{"compound": "amorphous SiO2 on rutile SnO2(101)", "system": "mean line of the regular Si atoms inside the amorphous SiO2 in a stack", "method": "PBEsol on HSE06 geometries", "remark": "one small model of the interface; the frozen core made Si's shifts 12% too large in test molecules", "std. dev. over atoms of the initial-state Si 2p BE shift [eV]": 0.18}